1. NbTiGe2Sb2 (P4mm, tetragonal): DFT (r2SCAN) reflectance at 450 nm 54 %, reflectance at 550 nm 53 %, reflectance at 633 nm 51 %, reflectance at 650 nm 50 %
2. RuScAs (P-62m, hexagonal): DFT (r2SCAN) compression modulus 168 GPa
3. VNbMnO6 (P21/m, monoclinic): r2SCAN+U formation energy -2.56 eV per atom
4. Cd2MgF6 (P42/mnm, tetragonal): DFT (r2SCAN) mean Bader charge on magnesium atoms 1.80 e, mean Bader charge on cadmium atoms 1.52 e, mean Bader charge on fluorine atoms -0.81 e
5. C4H6Cl4Cu4N4 (P21/c, monoclinic): r2SCAN+rVV10 electron occupation of the 1s subshell per hydrogen atom 0.6, occupied H 1s band centre relative to the VBM -6.15 eV, electron occupation of the 3p subshell per chlorine atom 5.6, occupied Cl 3p band centre relative to the VBM -4.04 eV
6. C18H8B2N4S4 (P-1, triclinic): hybrid DFT (HSE06) calculated E_gap 1.60 eV
7. IrGaCa2O6 (P21/c, monoclinic): DFT (r2SCAN) average spin moment m_s per Ir site including the moments it induces 2 μ_B
8. InZnRhTi (F-43m, cubic): DFT (r2SCAN) unscreened free-carrier plasma energy ħω_p 1.42 eV, position of the lowest plasmon resonance 13.35 eV, interband threshold energy E_ib 0.91 eV, solar absorptance α_s (opaque) 44 %, luminous transmittance T_lum for a 10 nm thin film 26 %, average interband contribution to Im(ε) in the 800–2500 nm range 27
9. CuRhNi2N (P4/mmm, tetragonal): DFT (r2SCAN) magnetisation μ_0M 0.076 T, spin polarisation P(E_F) -1 %
10. V4CoS8 (P63/mmc, hexagonal): DFT (r2SCAN) magnetic moment 0.00 μB per atom
11. Na2Pb(OH)6 (R-3): r2SCAN+rVV10 electron occupation of the 6s subshell per lead atom 1.0, occupied Pb 6s band centre relative to the VBM -6.83 eV, electron occupation of the 6p subshell per lead atom 1.0, occupied Pb 6p band centre relative to the VBM -3.25 eV, electron occupation of the 2p subshell per oxygen atom 5.0, occupied O 2p band centre relative to the VBM -1.97 eV
12. caesium tribromide (CsBr3) (Pnma, orthorhombic): r2SCAN+rVV10 linear pressure coefficient of E_g -39.1 meV/GPa, calculated slope of E_g versus the natural logarithm of volume 0.47 eV, calculated dE_g^dir/d ln V 0.26 eV, bulk modulus 12.0 GPa
13. Pt6PdRh (P4/mmm, tetragonal): DFT (r2SCAN) magnetisation μ_0M 0.38 T, spin polarisation P(E_F) -7 %
14. AlRh2Y2 (Immm, orthorhombic): DFT (r2SCAN) stiffness matrix element C11 175 GPa, stiffness matrix element C12 89.2 GPa, stiffness matrix element C13 97.8 GPa, stiffness matrix element C22 195 GPa, stiffness matrix element C23 51.0 GPa, stiffness matrix element C33 166 GPa
15. Au4Ca3Ge2 (C2/m, monoclinic): DFT (r2SCAN) reflectance at 450 nm 47 %, reflectance at 550 nm 53 %, reflectance at 633 nm 56 %, reflectance at 650 nm 57 %
16. Ru2DyGe2 (I4/mmm, tetragonal): DFT (r2SCAN) reflectance at 450 nm 41 %, reflectance at 550 nm 44 %, reflectance at 633 nm 47 %, reflectance at 650 nm 47 %